Crystal & Space group & Theory & Remark & Magnetic moment [μB/atom] \\
\hline
ZrAsTe & Immm & r2SCAN+rVV10 & - & 0.00 \\
Y3Se4 & R3m & vdW-DF-cx & - & 0.00 \\
Pd3MnTi4 & P4/mmm & DFT (r2SCAN) & the magnetic order is undecided & 0.00 \\
PdSc2 & Fd-3m & DFT (r2SCAN) & - & 0.00 \\
IrTa & Pmma & DFT (r2SCAN) & - & 0.00 \\
PbSrO2 & P21/m & DFT (r2SCAN) & - & 0.00 \\
La2InTe & R-3m & DFT (r2SCAN) & - & 0.00 \\
BaMnO2I & Cmcm & r2SCAN+U & - & 0.00 \\
AlGaCu2Te4 & I-4 & HSEsol & - & 0.00 \\
BaFeF4 & Cmc21 & r2SCAN+rVV10 & - & 0.00 \\
Ba5Nb4O15 & P-3m1 & HSEsol & - & 0.00 \\
Li2Ta4O11 & R-3c & hybrid DFT (HSE06) & - & 0.00 \\